Q: What does r2SCAN give for Ca₂In₃Sn₃ in R-3m, rhombohedral?
A: The atomic volume is 26.3 Å³/atom.

Task: estimate the r2SCAN result for BaGa2Se4 in Cccm.
Answer: κ_L along the highest-κ direction at room temperature (r2SCAN, BTE) 4.07 W/mK

Q: What does r2SCAN give for HfTe₅ in Cmcm, orthorhombic?
A: The enthalpy of formation is -0.52 eV per atom.

Task: estimate the r2SCAN result for RuO₃ in P6₃22, hexagonal.
Answer: atomic volume 10.5 Å³/atom